Calculated properties

r2SCAN predicts that AuCNb2 (P6_3/mmc) has a formation energy of -0.50 eV/atom. rVV10 predicts that GaLiSSe (R3m) has a formation energy of -0.64 eV/atom. PET-OMat-S (machine-learned potential) gives LaNiRh (Imma) a formation energy of -0.54 eV/atom. HSE06 gives PbZn4SeTe4 (R3m) a formation energy of -0.55 eV/atom. MACE-MPA-0 (machine-learned potential) predicts that La2Zn2GeSn (P-6m2) has a formation energy of -0.65 eV/atom. r2SCAN predicts that Cu2InRh (P4/mmm) has a formation energy of -0.19 eV/atom. r²SCAN+D3(BJ) predicts that BiGaO2S (P4mm) has a formation energy of -1.40 eV/atom. PET-OMat-S (machine-learned potential) predicts that Cd4HgS5 (R3m) has a formation energy of -0.54 eV/atom. HSE06 predicts that KScTe2 (P6_3/mmc) has a formation energy of -1.45 eV/atom. SOGGA predicts that GaAl6Sb3As4 (C2/m) has a formation energy of -0.08 eV/atom. optPBE-vdW predicts that AsBi2Na3Sr3Zn3 (Imm2) (remark: doubtful: it includes the strain energy of another functional's geometry) has a formation energy of -0.53 eV/atom. optB88-vdW gives GeSi2Sn2 (R3m) (remark: doubtful: it includes the strain energy of another functional's geometry) a formation energy of 0.14 eV/atom. r2SCAN predicts that CdHg2SeTe2 (Cmc2_1) has a formation energy of -0.35 eV/atom. HSE06 gives Na2S4ScY (P2/m) a formation energy of -2.01 eV/atom. PET-OMat-S (machine-learned potential) predicts that Ga2GeMg (P4/mmm) (remark: doubtful: it relaxed to a cell whose proportions differ from the given one's by over 8%) has a formation energy of -0.05 eV/atom. PET-OMat-S (machine-learned potential) gives MgBiSe2Br (C2/m) a formation energy of -0.90 eV/atom.